Compound & Symmetry & Functional & Rigidity modulus [GPa] & Young's modulus [GPa] \\
\hline
Na1 O3 Sb1 & I4_1 & r²SCAN & 23 & 59 \\
K1 O6 U1 V1 & P2_1/c & r2SCAN+rVV10 & 22 & 55 \\